Computed values

Within DFT (r2SCAN), tetragonal Ag₂InBS₄ (I4̄) is found to have a static relative permittivity of 9.9.

Within r2SCAN and r2SCAN+rVV10, orthorhombic GaAlP₂S₈ (P222) is found to have a static relative permittivity of 5.2.

Within r2SCAN and r2SCAN+rVV10, Ba6SeS5 (C2/m) is found to have a static relative permittivity of 12.6.

Within DFT (r2SCAN), monticellite (calcium magnesium orthosilicate) is found to have a static relative permittivity of 7.3.

monoclinic hafnium tetrachloride (P2/c) was studied in r2SCAN and r2SCAN+rVV10, where its static relative permittivity equals 5.5.

hexagonal Dy₃WO₆(BO₃) (P6₃) was studied in DFT (r2SCAN), where its static relative permittivity equals 14.9.

Within r2SCAN and r2SCAN+rVV10, 3R-gallium selenide is found to have a static relative permittivity of 8.9. As measured, GaSe (phase not stated) has a static permittivity of 9.8 (in the basal plane, IR measurements).

orthorhombic calcium bismuth tantalate (Cmc2₁) was studied in DFT (r2SCAN), where its static relative permittivity equals 60.0. Experiment gives it a static permittivity of 81 (bismuth layer-structured, m=2, ceramic, 298 K).

double perovskite Ca₂CrSbO₆ was studied in r2SCAN+U and HSE06, where its static relative permittivity equals 14.1.

Within DFT (r2SCAN), orthorhombic Sc₂GeS₄ (Pnma) is found to have a static relative permittivity of 46.6.

tetragonal Cd₄ZnO₅ (I4) was studied in DFT (r2SCAN), where its static relative permittivity equals 22.3.

rhombohedral Ag₃Bi₃SnS₈ (R3̄m) was studied in DFT (r2SCAN), where its static relative permittivity equals 58.6.

Within DFT (r2SCAN), Ag2Zn(CO3)2 (R-3) is found to have a static relative permittivity of 11.0.

Within r2SCAN+rVV10 and HSE06, triclinic copper(II) thiocyanate (P1̄) is found to have a static relative permittivity of 6.6.

orthorhombic Rb(HF)(H₂PO₄) (Pna2₁) was studied in DFT (r2SCAN), where its static relative permittivity equals 5.9.

Within r2SCAN and r2SCAN+rVV10, MgGa2Se4 (R-3m) is found to have a static relative permittivity of 9.6.

Within PBEsol+U, rhombohedral AuCrS₂ (R3̄m) is found to have a static relative permittivity of 11.4.

CaSiO3 (Imma) was studied in DFT (r2SCAN), where its static relative permittivity equals 18.6. In the lab, CaSiO3 (pseudo-wollastonite (α)) shows a static permittivity of 6.82 (ceramic, microwave frequency).

Within DFT (r2SCAN), rhombohedral germanium selenide (R3m) is found to have a static relative permittivity of 39.2.

Within DFT (r2SCAN), half-Heusler ZrIrSb is found to have a static relative permittivity of 21.1.

Within r2SCAN and r2SCAN+rVV10, tetragonal Cs₃Mg₂Cl₇ (I4/mmm) is found to have a static relative permittivity of 6.5.

Within DFT (r2SCAN), rhombohedral KTe₃O₆F (R3̄) is found to have a static relative permittivity of 19.7.

Mn2Te3O8 (C2/c) was studied in r2SCAN+U and HSE06, where its static relative permittivity equals 16.7.

LaCoN3 (P-1) was studied in r2SCAN and HSE06, where its static relative permittivity equals 21.6.